Computed values

crystal & symmetry & theory & remark & energy of mixing from Ca5P8 and Ca5As8 in the C2/m structure [meV/atom] \\
\hline
monoclinic Ca5AsP7 & Cm & rev-vdW-DF2 & doubtful: it includes the strain energy of another functional's geometry & -0.917 \\